Calculated properties

When CsCl-type KI is calculated with DFT-PBE, the computed smallest direct gap is 3.605 eV. As measured, KI (Fm-3m) has a band gap of 6.3 eV.
When SrBiCuSe3 (#63) is calculated with PBE+D3(BJ) (remark: doubtful), the hole mass (harmonic mean over directions) is 1.166 m_e.
When ZrGeO4 (#119) is calculated with PBEsol+D3(BJ)-ATM, the shear modulus (Hill average) is 54.61 GPa, the Young's modulus (Hill average) is 149.2 GPa, the elastic constant C11 is 317.6 GPa, the elastic constant C12 is 103.7 GPa and the elastic constant C13 is 140.6 GPa.
When HfZrN2 (#187) (under uniaxial strain of -2% in the [0001] direction) is calculated with DFT-PBEsol, the density of states within about 0.4 eV of the Fermi level is 0.234 states/eV per atom, the energy relative to the unstrained cell is 7.613 meV/atom and the uniaxial stress, positive in tension is -10.66 GPa.
We ran PW91 on LiCuCl2 (#166) (pressure: 12 GPa) and found that its computed smallest direct gap is 2.768 eV.
When NaBiO2 (#166) is calculated with HSE06@PBE, the computed smallest direct gap is 2.819 eV.
We ran DFT (r2SCAN) on T2-V5B2Si (under uniaxial strain of +1% in the [110] direction) and found that its mean transverse strain is -0.212 %.
When a two-dimensional structure of InSb3Se2Te4 (at the lattice parameters of BiSb3Se2Te4) is calculated with DFT (LDA) (remark: doubtful), the electron affinity is 4.84 eV.
We ran DFT-PBEsol on SnCd2F6 (Cmmm) and found that its hole mass (harmonic mean over directions) is 3.060 m_e.
When CsNaCl2 (#166) is calculated with RPBE, the lowest optical phonon at the zone centre (negative if imaginary) is 53.87 cm⁻¹.
We ran DFT-PBEsol on Cd2ZnO3 (#187) and found that its volume is 14.0 Å³/atom.
We ran DFT (r2SCAN) on Ru3Pd2Ge2Si3 (#65) and found that its lattice constant a is 4.238 Å, its lattice constant b is 21.42 Å, its lattice constant c is 2.976 Å, its density is 9.168 g/cm³, its mean distance to the nearest neighbour is 2.570 Å and its shortest distance from Si to its first shell of neighbours is 2.565 Å.
When V2TaMoO8 (Cmmm) is calculated with DFT-PBE, the net magnetic moment is 0.39 μB/atom.
When Si2C3 (#74) (pressure: 3 GPa) is calculated with MACE-MPA-0 (machine-learned potential) (remark: doubtful: it relaxed to a cell whose proportions differ from the given one's by over 8%), the volume is 9.2 Å³/atom.
We ran GLLB-SC on perovskite KMgF3 (Pm-3m) and found that its computed smallest direct gap is 13.24 eV.
We ran DFT (LDA) on Li2BiNbO6 (P4/m) and found that its density of states within about 0.2 eV of the Fermi level is 0.021 states/eV per atom.